## SbPS<sub>3</sub> in Pmn2<sub>1</sub>, orthorhombic
r²SCAN+D3(BJ) results
harmonic mean of the directional hole effective masses: 1.197 m0

## PbAl2ZrO6 in P-3m1
r²SCAN+rVV10 results
harmonic mean of the directional hole effective masses: 1.490 m0

## WMo<sub>4</sub>S<sub>4</sub>Se<sub>6</sub> in Cm, monoclinic, ultrathin sheet, 2-layer
LDA results
harmonic mean of the directional hole effective masses: 1.165 m0

## Ba<sub>3</sub>Sr<sub>3</sub>ZrO<sub>8</sub> in C2/m, monoclinic
GGA-PBEsol results
harmonic mean of the directional hole effective masses: 0.865 m0
Voigt–Reuss–Hill shear modulus: 48.05 GPa
polycrystalline Young's modulus (Hill): 121.6 GPa
ν<sub>H</sub>: 0.265
polycrystalline longitudinal sound velocity: 5.340 km/s
S-wave velocity of the polycrystalline material: 3.018 km/s

## In2AlTe3 in C2/m
r²SCAN+D3(BJ) results
harmonic mean of the directional hole effective masses: 0.557 m0

## Ru2AlGa3 in C2
r²SCAN results
remark: doubtful: the gap is so narrow that the bands may be inverted
harmonic mean of the directional hole effective masses: 0.206 m0

## Sn2Ge6Se6TeS in Imm2
GGA-PBEsol results
remark: doubtful
harmonic mean of the directional hole effective masses: 0.294 m0

## Pb<sub>3</sub>Sn<sub>2</sub>Se<sub>4</sub>Te in R3m, rhombohedral
r²SCAN+rVV10 results
harmonic mean of the directional hole effective masses: 0.119 m0

## In<sub>4</sub>AlP<sub>2</sub>Sb<sub>3</sub> in Cm, monoclinic
r²SCAN results
remark: doubtful: the gap is so narrow that the bands may be inverted
harmonic mean of the directional hole effective masses: 0.287 m0

## WMo2Se4Te2 in Cm
LDA results
harmonic mean of the directional hole effective masses: 1.028 m0

## Sn<sub>3</sub>Si<sub>3</sub>N<sub>8</sub> in Pm, monoclinic
HSE06 results
remark: doubtful
harmonic mean of the directional hole effective masses: 2.153 m0

## ZrSnSSe<sub>3</sub> in Pm, monoclinic
LDA results
remark: doubtful
harmonic mean of the directional hole effective masses: 0.374 m0